DFT results

When Co2TaGe (I4/mmm, no. 139) is calculated with DFT (r2SCAN), the highest magnetic moment on any atom is 1.15 Bohr magnetons, the μ_0M_s is 0.00 T, the magnitude of the spin polarisation P at the Fermi energy is 0.00 % and the min(E_non-FM) − E_FM is -8 meV per magnetic atom.
We ran r²SCAN+rVV10 on CsTi9Al2Bi3 (P-3m1) (remark: the magnetic order is undecided) and found that its highest magnetic moment on any atom is 0.47 Bohr magnetons, its μ_0M_s is 0.00 T, its magnitude of the spin polarisation P at the Fermi energy is 0.00 % and its min(E_non-FM) − E_FM is -2 meV per magnetic atom.
When GaVI2Cl (Cmcm, no. 63) is calculated with r²SCAN+rVV10 (remark: the magnetic order is undecided), the highest magnetic moment on any atom is 2.54 Bohr magnetons, the μ_0M_s is 0.24 T and the min(E_non-FM) − E_FM is 0.0 meV per magnetic atom.
When Sr2CuRuO6 (P2_1/m, no. 11) is calculated with DFT (r2SCAN), the highest magnetic moment on any atom is 1.33 Bohr magnetons, the μ_0M_s is 0.00 T and the min(E_non-FM) − E_FM is -73 meV per magnetic atom.